First-principles data

- ClF3 adsorbed on hydroxylated monoclinic HfO2(001), with 7.6 bridging OH per nm², coverage 0.95 per nm², reacted: split into F2Cl (on Hf and O) and F (on Hf), 1 Cl-F bond opened: rev-vdW-DF2//r2SCAN+rVV10 (remark: not checked against measurements; other products may be lower) adsorption energy of the reacted state relative to the gas-phase molecule (negative if exothermic) -2.25 eV
- Cl2 on the unpassivated (111) face of bixbyite-phase Y2O3, coverage 0.52 per nm², reacted: split into Cl (on O) and Cl (on Y), 1 Cl-Cl bond opened: r2SCAN+rVV10 (remark: not checked against measurements; other products may be lower) adsorption energy of the reacted state relative to the gas-phase molecule (negative if exothermic) -2.86 eV
- GeH4/β-Si3N4(0001) (clean surface), coverage 0.67 per nm², reacted: split into GeH3 (on N and Si) and H (on Si), 1 Ge-H bond opened: rev-vdW-DF2//r2SCAN+rVV10 (remark: not checked against measurements; the surface is metastable, as it has a lower form; other products may be lower) adsorption energy of the reacted state relative to the gas-phase molecule (negative if exothermic) -3.20 eV
- CF adsorbed on the α-cristobalite SiO2 (101) surface with 2.4 OSiMe3 nm⁻² and 2.4 OH nm⁻², coverage 0.61 per nm², reacted: C2H3F (with CH3 from the surface, on Si): RPBE-D3//r2SCAN+rVV10 (remark: not checked against measurements; one of several forms of this termination; other products may be lower) adsorption energy of the reacted state relative to the gas-phase molecule (negative if exothermic) -3.02 eV